Computed values

MnNi3 in Pm-3m
functional: DFT (LDA)
mean Fermi velocity: 1.915 10⁵ m/s
spin polarisation near the Fermi level: 22.41 %
largest spin moment on one atom: 2.710 μB
measured: ordered moment = 3.18 μB (powder, for Mn, ordered, W = 0.905, neutron diffraction)

CuAgO in F-43m
functional: DFT (LDA)
mean Fermi velocity: 1.269 10⁵ m/s

FeRhAl2 in Fm-3m, lattice parameters set to LiRhAl2 values
functional: DFT-PBE
mean Fermi velocity: 3.409 10⁵ m/s
shear modulus (Hill average): 82.48 GPa
Young's modulus (Hill average): 201.3 GPa
elastic constant C11: 212.3 GPa
elastic constant C12: 73.64 GPa
elastic constant C44: 92.63 GPa

ordered Hf0.5Zr0.5N in P-6m2, +3.6% uniaxial deformation along [0001]
functional: DFT-PBEsol
remark: doubtful
mean Fermi velocity: 5.668 10⁵ m/s

FeAl2 in I4/mmm, lattice parameters set to RuAl2 values
functional: LDA (VWN)+SOC
mean Fermi velocity: 1.852 10⁵ m/s

Nb2CuAl in Pmmm, -0.5% isotropic strain within the (001) plane
functional: DFT-PBEsol
remark: doubtful
mean Fermi velocity: 3.586 10⁵ m/s

Cu3Ni in Pm-3m
functional: SCAN
remark: doubtful
mean Fermi velocity: 5.007 10⁵ m/s

Hf2GaAl in Cmmm, +1% biaxial strain in the (010) plane
functional: DFT (LDA)
remark: doubtful
mean Fermi velocity: 4.448 10⁵ m/s

CsCl-type GdMg
functional: DFT-r2SCAN
mean Fermi velocity: 4.483 10⁵ m/s
largest spin moment on one atom: 7.044 μB

AuAgIn in R3m
functional: DFT-PBE
remark: doubtful
mean Fermi velocity: 9.602 10⁵ m/s

KI3 in I4/mmm
functional: r²SCAN+D4
mean Fermi velocity: 6.108 10⁵ m/s

CsCeO2 in P4/mmm, +1% uniaxial deformation along [001]
functional: DFT (LDA)
mean Fermi velocity: 1.121 10⁵ m/s
largest spin moment on one atom: 0.203 μB
energy relative to the unstrained cell: 0.147 meV/atom
uniaxial stress, positive in tension: 0.413 GPa

Au3Sb in P-6m2
functional: DFT-r2SCAN
remark: doubtful
mean Fermi velocity: 10.22 10⁵ m/s

cobalt monoaluminide in P6_3/mmc
functional: MS2
remark: doubtful
mean Fermi velocity: 4.055 10⁵ m/s

CaHoPd2 in Fm-3m, (001) biaxial strain, ε_∥ = +3%, ε_⊥ = 0
functional: DFT-PBE
remark: not the ground state
mean Fermi velocity: 0.375 10⁵ m/s
spin polarisation near the Fermi level: -95.60 %
largest spin moment on one atom: 3.580 μB

NiCu in P-6m2
functional: DFT (LDA)
mean Fermi velocity: 3.217 10⁵ m/s
largest spin moment on one atom: 0.135 μB

indium monobismuthide in P4/nmm, +1% isotropic strain within the (001) plane
functional: DFT (LDA)
remark: doubtful: the k-mesh, or the interpolation on it, may be too coarse
mean Fermi velocity: 6.220 10⁵ m/s

In3Ge in Fm-3m
functional: DFT-r2SCAN
mean Fermi velocity: 12.57 10⁵ m/s

AgNiPCl in R3m
functional: r²SCAN+rVV10
mean Fermi velocity: 2.293 10⁵ m/s

4H hexagonal metallic silver, P63/mmc before relaxation
functional: DFT (LDA)
remark: doubtful
mean Fermi velocity: 13.86 10⁵ m/s

NaGe3 in Pm-3m
functional: rSCAN
remark: doubtful
mean Fermi velocity: 7.640 10⁵ m/s

FeCo3 in Pmm2, (010) biaxial strain, ε_∥ = -3%, ε_⊥ = 0
functional: DFT-PBE
mean Fermi velocity: 2.309 10⁵ m/s
largest spin moment on one atom: 2.401 μB
energy relative to the unstrained cell: 34.13 meV/atom
mean in-plane stress, positive in tension: -17.89 GPa

hexagonal close-packed elemental magnesium
functional: RPBE+D3
remark: doubtful
mean Fermi velocity: 9.117 10⁵ m/s

ω-Nb in P6/mmm
functional: DFT-PBEsol
mean Fermi velocity: 4.620 10⁵ m/s

HgZn2Sn in F-43m, under an applied pressure of 4 GPa
functional: r²SCAN+D3(BJ)
mean Fermi velocity: 12.35 10⁵ m/s

InCuO2 in R-3m, lattice parameters set to LaCuO2 values
functional: DFT-PBE
mean Fermi velocity: 1.688 10⁵ m/s

AuInSe2 in P3m1
functional: PW91
remark: doubtful
mean Fermi velocity: 3.734 10⁵ m/s

L12 trinickel silicide
functional: WC
mean Fermi velocity: 1.683 10⁵ m/s

NdSn2Pb in P4/mmm
functional: DFT (LDA)
remark: doubtful
mean Fermi velocity: 0.810 10⁵ m/s

GaBNSb in Pmm2
functional: revPBE
remark: doubtful
mean Fermi velocity: 8.058 10⁵ m/s

CaTiAsBr in Pmm2, lattice parameters set to CaTiAsI values
functional: DFT-PBEsol
mean Fermi velocity: 1.910 10⁵ m/s
largest spin moment on one atom: 1.278 μB

TaNbP2 in Pmm2
functional: r²SCAN+rVV10
remark: doubtful
mean Fermi velocity: 3.692 10⁵ m/s